Computed values

[DFT (LDA)] SrZrO3 (perovskite), (111) film at +2% biaxial strain, space group P21/c, pseudocubic axes a ≤ b ≤ c (remark: the same calculation in PBEsol on the r2SCAN+rVV10 structure missed its lab check): aa component of the electronic dielectric tensor = 4.68, optical dielectric constant along the b axis = 4.68, high-frequency relative permittivity parallel to the c axis = 4.65
[DFT (PBEsol)] rutile TiO2, (001) film at +3% biaxial strain, space group I-4, the ideal rutile cell's axes a ≤ b (remark: the same calculation in PBEsol on the r2SCAN+rVV10 structure missed its lab check): aa component of the electronic dielectric tensor = 6.45, optical dielectric constant along the b axis = 6.45, high-frequency relative permittivity parallel to the c axis = 8.38
[DFT (PBEsol)] anatase TiO2 with 1 Zr for Ti in 8 formula units, (101) film at 0% biaxial strain, space group P-42m, the ideal anatase cell's axes (remark: the same calculation in PBEsol on the r2SCAN+rVV10 structure missed its lab check): aa component of the electronic dielectric tensor = 6.55, optical dielectric constant along the b axis = 6.55, high-frequency relative permittivity parallel to the c axis = 5.94
[DFT (PBEsol)] perovskite CaTiO3 with 6 Y for Ca and 6 Al for Ti in 8 formula units, one quasi-random cell, stress-free, space group Pm, pseudocubic axes a ≤ b ≤ c (remark: the same calculation in PBEsol on the r2SCAN+rVV10 structure missed its lab check): aa component of the electronic dielectric tensor = 4.57, optical dielectric constant along the b axis = 4.61, high-frequency relative permittivity parallel to the c axis = 4.52
[DFT (LDA)] rock-salt MgO with 4 Ba for Mg in 16 formula units, one quasi-random cell, stress-free, space group P1, pseudocubic axes a ≤ b ≤ c (remark: the same calculation in PBEsol on the r2SCAN+rVV10 structure missed its lab check; the rock-salt cell is probably only metastable; the rock-salt cell is partly reconstructed): aa component of the electronic dielectric tensor = 3.73, optical dielectric constant along the b axis = 3.82, high-frequency relative permittivity parallel to the c axis = 3.72
[DFT (PBEsol)] anatase TiO2 with 2 Sc for Ti and 1 O vacancy in 8 formula units, lowest arrangement found, stress-free, space group P1, the ideal anatase cell's axes a ≤ b (remark: the same calculation in PBEsol on the r2SCAN+rVV10 structure missed its lab check; the anatase cell is probably only metastable; the anatase cell is partly reconstructed): aa component of the electronic dielectric tensor = 5.49, optical dielectric constant along the b axis = 5.29, high-frequency relative permittivity parallel to the c axis = 5.52
[PBEsol on r2SCAN+rVV10 geometries] Ruddlesden-Popper Sr3Ti2O7 with 1 Zr for Ti in 2 formula units, stress-free, space group C2, the ideal Ruddlesden-Popper cell's axes a ≤ b (remark: this method missed its lab check): aa component of the electronic dielectric tensor = 5.20, optical dielectric constant along the b axis = 5.20, high-frequency relative permittivity parallel to the c axis = 5.02
[DFT (LDA)] CaHfO3 (perovskite), (001) film at 0% biaxial strain, space group P21/m, pseudocubic axes a ≤ b (remark: the same calculation in PBEsol on the r2SCAN+rVV10 structure missed its lab check; functionals give different space groups): aa component of the electronic dielectric tensor = 4.49, optical dielectric constant along the b axis = 4.42, high-frequency relative permittivity parallel to the c axis = 4.50
[DFT (LDA)] rutile-type TiO2, (101) film strained 25% of the way to the lattice of MoO2, space group P21/c, the ideal rutile cell's axes (remark: the same calculation in PBEsol on the r2SCAN+rVV10 structure missed its lab check): aa component of the electronic dielectric tensor = 7.32, optical dielectric constant along the b axis = 7.42, high-frequency relative permittivity parallel to the c axis = 8.94
[PBEsol on r2SCAN+rVV10 geometries] anatase TiO2 with 2 Y for Ti and 2 interstitial Li in 8 formula units, lowest arrangement found, stress-free, space group P-1, the ideal anatase cell's axes a ≤ b (remark: this method missed its lab check; the anatase cell is partly reconstructed): aa component of the electronic dielectric tensor = 5.85, optical dielectric constant along the b axis = 5.48, high-frequency relative permittivity parallel to the c axis = 5.23
[PBEsol on r2SCAN+rVV10 geometries] perovskite LaAlO3, (110) film at +2% biaxial strain, space group C2/c, pseudocubic axes a ≤ b (remark: this method missed its lab check): aa component of the electronic dielectric tensor = 4.77, optical dielectric constant along the b axis = 4.77, high-frequency relative permittivity parallel to the c axis = 4.84
[PBEsol on r2SCAN+rVV10 geometries] rutile TiO2 with 1 Al for Ti and 1 Ta for Ti in 8 formula units, lowest arrangement found, (110) film at +2% biaxial strain, space group P1, the ideal rutile cell's axes a ≤ b (remark: this method missed its lab check; for one orientation of the dopants): aa component of the electronic dielectric tensor = 6.45, optical dielectric constant along the b axis = 6.45, high-frequency relative permittivity parallel to the c axis = 7.48
[DFT (LDA)] anatase-type TiO2 doped with 1 Ti-site Sc and 1 O-site F per 8 formula units, lowest arrangement found, stress-free, space group Cmm2, the ideal anatase cell's axes a ≤ b (remark: the same calculation in PBEsol on the r2SCAN+rVV10 structure missed its lab check): aa component of the electronic dielectric tensor = 5.95, optical dielectric constant along the b axis = 6.42, high-frequency relative permittivity parallel to the c axis = 5.79
[DFT (PBEsol)] rutile-type TiO2, (110) film strained 25% of the way to the lattice of SnO2, space group Ima2, the ideal rutile cell's axes a ≤ b (remark: the same calculation in PBEsol on the r2SCAN+rVV10 structure missed its lab check): aa component of the electronic dielectric tensor = 7.18, optical dielectric constant along the b axis = 7.18, high-frequency relative permittivity parallel to the c axis = 8.27
[DFT (PBEsol)] rutile-phase TiO2 containing 1 Mg in place of Ti and 2 F in place of O per 16 formula units, lowest arrangement found, stress-free, space group Cm, the ideal rutile cell's axes a ≤ b (remark: the same calculation in PBEsol on the r2SCAN+rVV10 structure missed its lab check): aa component of the electronic dielectric tensor = 6.56, optical dielectric constant along the b axis = 6.56, high-frequency relative permittivity parallel to the c axis = 7.96
[PBEsol on r2SCAN+rVV10 geometries] Ruddlesden-Popper-type Sr3Ti2O7 with tin substituting for 2 of the titanium atoms in 2 formula units, lowest arrangement found, stress-free, space group P21/m, the ideal Ruddlesden-Popper cell's axes a ≤ b (remark: this method missed its lab check): aa component of the electronic dielectric tensor = 4.61, optical dielectric constant along the b axis = 4.61, high-frequency relative permittivity parallel to the c axis = 4.55